Simulation summary

compound & space group & case & theory & energy per atom referenced to the R-3 atomic arrangement [meV/atom] \\
\hline
CdIn2SiO6 & R3 & R3 order with 38% unlike pairs & SevenNet-0 (machine-learned potential) & 13.02 \\
CdHfO3 & R3 & R3-ordered, unlike-pair fraction 88% & DFT (PBEsol) & 23.01 \\